First-principles data

1. wurtzite Ga0.75Sc0.25N with Al on 33.3% of the cation sites, stress-free, one quasi-random Ga20Al16Sc12N48 cell, single domain: r2SCAN+rVV10 (remark: not checked against measurements) piezoelectric modulus e33 1.83 C/m², piezoelectric modulus e31 -0.60 C/m², piezoelectric modulus e15 -0.28 C/m², thin-film piezoelectric stress constant e31,f (clamped) -1.47 C/m²
2. ZnO (P63mc) with Ga on 2.08% of the Zn sites (8.8×10²⁰ cm⁻³), periodic array of neutral dopants, at the undoped r2SCAN lattice, no spin-orbit coupling: TASK on r2SCAN geometries (remark: the same calculation in HSE06 missed its lab check) Burstein–Moss shift of the undoped host at the same electron concentration in the rigid-band approximation 1.097 eV, rigid-band electron optical effective mass of the undoped host at equal carrier density 0.432 mₑ, unscreened free-carrier plasma energy from rigid filling of the undoped host's conduction bands to the same electron concentration 1.68 eV
3. AlHI2(ads) → AlHI(ads) + I(ads) on the Mo(110) surface: r2SCAN+rVV10//rev-vdW-DF2 (remark: this method puts whole depositions too far uphill; a bond is so stretched that an adsorbate may be little more than its pieces; an adsorbate has partly split) energy change of the surface reaction, each species adsorbed on its own -0.15 eV
4. non-crystalline In–Ga–Zn oxide with [In]:[Ga]:[Zn] = 3:1:2, O atom (bonded to 2 In and 1 Ga; 3.53 Å from the defect) at an O vacancy holding two H (charge +2; as one H on metal and a hydroxyl; the missing O was bonded to 4 In; nearest metals In at 2.0 Å, In at 2.2 Å, In at 2.3 Å, In at 2.5 Å and Ga at 3.5 Å): HSE06 on r2SCAN geometries (remark: such values missed their lab check; a learned potential made the glass; includes a lasting rearrangement of the glass) ¹⁷O C_Q 5.42 MHz
5. Rb + Rb system (two neutral atoms in free space), lowest electronic state found: scalar-relativistic r2SCAN highest occupied molecular orbital energy at a separation of 0.3 Å -1.87 eV, highest occupied molecular orbital energy at a separation of 0.35 Å -3.96 eV, highest occupied molecular orbital energy at a separation of 0.4 Å -4.44 eV, highest occupied molecular orbital energy at a separation of 0.45 Å -4.06 eV, highest occupied molecular orbital energy at a separation of 0.5 Å -3.28 eV, highest occupied molecular orbital energy at a separation of 0.6 Å -4.34 eV
6. wurtzite InN, Cl interstitial (Cl_i): HSE (remark: a lower state may be missing; this method missed its lab check) highest stable charge q 1 e, minimum stable charge state 0.00 e
7. electron-induced heterolysis Mg(CF3)2 → Mg(CF3)⁺ + CF3⁻ in the gas phase: PBE0-D3(BJ)//ωB97X-D3(BJ) (remark: not checked against measurements) 0 K thermochemical threshold energy 8.58 eV
8. β-Si3N4, substitutional Ge on the N site (GeN), on the N site with 3 Si neighbours at a mean 1.74 Å, net spin 1 μB at charge 0 and 0 μB at charge -1, in a metastable form at charge 0: HSE (remark: one charge is never the lowest (negative U); it has rearranged away from the named sites; the carrier changes its orbital on the way; one vibration describes it poorly; such barriers missed their lab check, and real ones can be far lower) classical electron capture barrier at charge 0 from the configuration coordinate diagram 1.51 eV, ΔEb for e⁻ capture (Marcus), initial charge state 0 0.91 eV
9. Si(100)-(2×1), with one H on each dimer atom, etch step (*Si)2(*SiH)Si(NH2) + HF(g) → (*Si)2SiF(NH2) + *SiH2 (HF breaking the Si-Si dimer bond), 1.18 nm² cell: r2SCAN+rVV10 (remark: not checked against measurements) binding energy of the reactant to the surface (negative if bound) -0.59 eV, energy change on forming the product from the separated reactants -1.53 eV
10. a-InGaZnO4, O atom (bonded to 1 In, 2 Ga and 1 Zn; 3.63 Å from the defect) at interstitial H (charge -1; as a hydroxyl; nearest metals Ga at 2.5 Å, Ga at 2.7 Å, In at 2.8 Å, Ga at 3.2 Å and Zn at 3.2 Å): HSE06 on r2SCAN geometries (remark: such values missed their lab check; a learned potential made the glass; it may ionize in a larger cell; metals trap two of the electrons, and in HSE06 such forms are almost never as stable as charge +1; includes a lasting rearrangement of the glass) ¹⁷O C_Q -2.46 MHz
11. α-cristobalite SiO2(101) with 4.9 single silanols per nm², reaction O-SiH2I* + H → O-SiHI* + H2 (hydrogen abstraction by a radical; following O-H* + SiH2I2 → O-SiH2I* + HI; the grafted Si is bonded to one O of the surface), 1.63 nm² cell: HSE06-D3(BJ)//r2SCAN+rVV10 with a ωB97M-V cluster correction (remark: not checked against measurements) ΔE_rxn (separated reactants → separated products) -0.58 eV, ΔE (separated reactants → adsorbed products, before desorption) -0.69 eV, desorption energy of the gaseous byproduct 0.10 eV
12. bcc W(110) / 4 atomic planes of bcc Ta(110) / fcc Cu(111) junction, listed from the bottom up, matched at 7:7:9 surface cells, strained by up to 3.8%, each crystal's close-packed rows turned from the last one's by 0° then 6°: r2SCAN + Landauer transport (remark: this method missed its lab check on sharp joins of pure metals; an idealized interface) RA 3.60 fΩ m², mean electron reflection probability for incidence from the lower W 73.0 %, ⟨R⟩ for electrons impinging from the top Cu lead 80.8 %, G/A (Landauer) 0.2134 ×10¹⁵ S/m²
13. CF3COOH on amorphous Si2N2O with 1.7 NH2/nm², 3.4 OH/nm² and 3.4 NH/nm², coverage 0.85 per nm², intact: ωB97M-V//r2SCAN+rVV10 (remark: not checked against measurements; one small patch, and a learned potential made the glass; the surface is metastable, as it has a lower form; at best metastable, as a reacted form is lower in r2SCAN+rVV10) E_slab+ads − E_slab − E_ads,free -0.99 eV
14. gaseous tetraethylgermane (GeEt4), C atom (bonded to 2 H, C and Ge; one of 4 alike), isolated molecule: r2SCAN on r2SCAN+rVV10 geometries ground-state Bader charge of C -0.35 e, Bader atomic charge q(C) in the core-hole final state, hole charge counted -1.17 e
15. fluorinated In2O3(111) in the bixbyite structure, with 3.4 bridging F nm⁻², after replacing 2.3 O nm⁻² by 2 F each, 1.78 nm² cell: rev-vdW-DF2//r2SCAN+rVV10 (remark: a rebuilt layer, which a real surface needn't reach) vacuum level offset between the modified and unmodified surfaces (modified minus unmodified), referenced to the bulk-like region of the slab 0.30 eV
16. amorphous In-Zn-O with In:Zn = 5:1, metal atom (of those within 4 Å) whose 1s level changes most at an O vacancy (charge +2): HSE06 ΔSCF on r2SCAN geometries (remark: not checked against measurements; a learned potential made the glass; some sites aren't minima in HSE06; some sites include a lasting rearrangement of the glass) In 3d ΔBE spread (1σ over the 7 selected sites that are In) 0.26 eV